Computed values

According to optB88-vdW//rev-vdW-DF2, isomerization of the cyclic adsorbate cyclo[C(CH2CH3)(O)CCCHCHCH]* to ring-opened CH3CH2C(O)CCCHCHCH* on Mo(321) (remark: the same calculation in rev-vdW-DF2 missed its lab check) has an activation barrier from the adsorbed reactant of 0.41 eV.

According to r2SCAN+rVV10//rev-vdW-DF2, the reaction SiHBr2* → SiBr2* + H* on Si-terminated tetragonal WSi2(112) (remark: the same calculation in rev-vdW-DF2 missed its lab check) has an activation barrier from the adsorbed reactant of 0.59 eV.

According to r2SCAN+rVV10//rev-vdW-DF2, the elementary step RuOF* → RuO* + F* on O-covered Ru(0001) with 7.9 preadsorbed O atoms per nm² (1.02 nm² cell) (remark: the same calculation in rev-vdW-DF2 missed its lab check on clean surfaces' barriers; the barrier may be too high, as the path starts above the reactants' lowest state) has an activation barrier from the adsorbed reactant of 1.37 eV, a reverse activation barrier from the separately adsorbed products of 0.28 eV and an energy of the transition state less that on the clean surface, both relative to the gas of 1.88 eV.

According to RPBE//rev-vdW-DF2, SiI2OCH3* → SiIOCH3* + I* on the Si-terminated NbSi2(10-12) surface has an activation barrier from the adsorbed reactant of 0.18 eV.

At the r2SCAN+rVV10//rev-vdW-DF2 level, the elementary step CH3CHCH* + * → CH3CCH* + H* on Rh(211) (remark: the same calculation in rev-vdW-DF2 missed its lab check; the slab's lower magnetic state isn't used) shows an activation barrier from the adsorbed reactant of 0.26 eV.

According to rev-vdW-DF2, SiCl3OCH(CH3)2* → SiCl2OCH(CH3)2* + Cl* on the Si/Ti-terminated C54-TiSi2(131) surface (lattice parameters a < b < c) (remark: this method missed its lab check) has an activation barrier from the adsorbed reactant of 0.11 eV and an energy of the transition state relative to the gas-phase reactant of -1.08 eV.

According to rev-vdW-DF2, Ni(C2H5)Cl(a) → Ni(C2H4)Cl(a) + H(a) on NiAl(110)-Al/Ni (remark: this method missed its lab check; the barrier may be too low, as DFT didn't follow the whole path) has an activation barrier from the adsorbed reactant of 0.49 eV.

According to r2SCAN+rVV10//rev-vdW-DF2, the formation of AlH2* and N(CH3)3* from AlH2(N(CH3)3)* on the (111)-oriented Ir surface (remark: the same calculation in rev-vdW-DF2 missed its lab check) has an activation barrier from the adsorbed reactant of 1.72 eV.

According to rev-vdW-DF2, the reaction MoH2(cyclo[CCHCHCHCH])(Cp)* → MoH2(Cp)* + cyclo[CCHCHCHCH]* on Si-terminated Mo3Si(110) (remark: this method missed its lab check) has an activation barrier from the adsorbed reactant of 0.80 eV.

At the optB88-vdW//rev-vdW-DF2 level, the reaction CpH* → (Cp)* + H* on Ru/Si-terminated CsCl-type RuSi(110) (remark: the same calculation in rev-vdW-DF2 missed its lab check) shows an activation barrier from the adsorbed reactant of 1.04 eV and an energy of the transition state relative to the gas-phase reactant of -0.24 eV.

At the RPBE//rev-vdW-DF2 level, the reaction SiClF3* → SiF3* + Cl* on Si-terminated hexagonal MoSi2(10-11) (remark: the reactant is unbound in this method, so this means little) shows an activation barrier from the adsorbed reactant of 0.97 eV.

At the RPBE//rev-vdW-DF2 level, AlHCl2(a) → AlCl2(a) + H(a) on CoAl(110)-Al/Co shows an activation barrier from the adsorbed reactant of 0.02 eV and an energy of the transition state relative to the gas-phase reactant of -1.97 eV.

According to r2SCAN+rVV10//rev-vdW-DF2, Cl loss from adsorbed Mo(NH3)Cl to give Mo(NH3)* and Cl* on β-Mo2N(001) with Mo/N termination (remark: the same calculation in rev-vdW-DF2 missed its lab check; the top lies below the separated reactants or products) has an activation barrier from the adsorbed reactant of 0.27 eV.

According to r2SCAN+rVV10//rev-vdW-DF2, N(CH3)2 loss from AlH(N(CH3)2)* to give AlH* + N(CH3)2* on Al3Ta(110) (Al-terminated) (remark: the same calculation in rev-vdW-DF2 missed its lab check) has an activation barrier from the adsorbed reactant of 1.07 eV.

According to r2SCAN+rVV10//rev-vdW-DF2, the decomposition of surface-bound Al(CH3)Br to surface-bound AlBr and CH3 on aluminum-terminated Al3Ti(110) (remark: the same calculation in rev-vdW-DF2 missed its lab check; the top lies below the separated reactants or products) has an activation barrier from the adsorbed reactant of 0.45 eV.

At the optB88-vdW//rev-vdW-DF2 level, CH3NC(CH3)NC(a) → CH2NC(CH3)NC(a) + H(a) on CoSi(100)-Co/Si (remark: the same calculation in rev-vdW-DF2 missed its lab check) shows an activation barrier from the adsorbed reactant of 0.77 eV.

At the r2SCAN+rVV10//rev-vdW-DF2 level, CH3N(CH2)CH2CH2N(CH3)CH3 transfer from adsorbed Co(CH3N(CH2)CH2CH2N(CH3)CH3)Cl2 to the Si-terminated CoSi2(111) surface to leave adsorbed CoCl2 (remark: the same calculation in rev-vdW-DF2 missed its lab check; the saddle has no imaginary mode on a rigid slab; the saddle is mainly another motion than the bond's breaking; the top lies below the separated reactants or products) shows an activation barrier from the adsorbed reactant of -0.01 eV.

According to rev-vdW-DF2, the reaction NiO(EtCp)* → NiO* + (EtCp)* on Ni(111) (remark: this method missed its lab check; the saddle has no imaginary mode on a rigid slab; close to its periodic image, so may depend on the cell's size; DFT didn't follow the whole path) has an activation barrier from the adsorbed reactant of 0.54 eV.

According to rev-vdW-DF2, the elementary step CH3O* + * → CH3* + O* on Co(0001) (remark: this method missed its lab check) has an activation barrier from the adsorbed reactant of 1.36 eV.

According to rev-vdW-DF2, the reaction CH2CHC* → CHCHC* + H* on Si-terminated PtSi(011) (axes b < a < c) (remark: this method missed its lab check) has an activation barrier from the adsorbed reactant of 1.49 eV.

According to rev-vdW-DF2, the reaction CH3N(CH2)CH3* → N(CH3)2* + CH2* on Al-terminated γ-TiAl(110) (remark: this method missed its lab check) has an activation barrier from the adsorbed reactant of 0.79 eV.

At the r2SCAN+rVV10//rev-vdW-DF2 level, COH* → OH* + C* on the Al-terminated θ-CuAl2 (001) surface (remark: the same calculation in rev-vdW-DF2 missed its lab check) shows an activation barrier from the adsorbed reactant of 0.34 eV.

At the RPBE//rev-vdW-DF2 level, the elementary step *SiHF3 → *SiHF2 + *F on the Ni/Si-terminated (010) facet of NiSi in the cell setting with b < a < c (remark: the saddle has no imaginary mode on a rigid slab; the reactant is unbound in this method, so this means little) shows an activation barrier from the adsorbed reactant of 0.35 eV.

At the r2SCAN+rVV10//rev-vdW-DF2 level, the elementary step SiH2F* + * → SiH2* + F* on W(110) (remark: the same calculation in rev-vdW-DF2 missed its lab check) shows an activation barrier from the adsorbed reactant of 0.80 eV.